DFT results

crystal & space group & system & theory & remark & result \\
\hline
Ag3CuAl3 & I4mm & (110) surface, 10.5 Å film & HSE06 hybrid DFT & - & electronic density of states near the Fermi level (within about 0.2 eV) 0.204 states/eV per atom \\
Ga2Al3N5 & I4/mmm & (110) surface, 8.2 Å film & BLYP & - & E$_{vac}$ − E$_{CBM}$ 2.67 eV \\
CsSrSbBr6 & P312 & neutral Br vacancy, 27-atom cell, from the pure elements & r2SCAN meta-GGA & - & E$_{form}$ 2.61 eV \\
LaPtAuAl5 & Imm2 & - & vdW-DF-cx & - & electronic density of states near the Fermi level (within about 0.2 eV) 0.320 states/eV per atom \\
tetragonal HfGe$_2$BiO$_8$ & I$\bar{4}$m2 & - & DFT (PBEsol) & - & volume 12.4 A^3/atom \\
orthorhombic RuCs$_2$F$_2$I$_3$Br & Fmm2 & - & HSE06 hybrid DFT & - & net magnetic moment μ 0.22 μB per atom \\
orthorhombic RbC (010) surface & Pnma & film 4.7 angstroms in thickness & r2SCAN meta-GGA & doubtful: it includes the strain energy of another functional's geometry & E$_{surf}$ 0.18 J/m^2 \\
HfSe3 & P21/m & Re substituting for Se (site 1 of 3), 1 in 24 & r2SCAN+D3(BJ)-ATM & doubtful: it includes the strain energy of another functional's geometry & substitution energy E$_{sub}$ 2.61 eV \\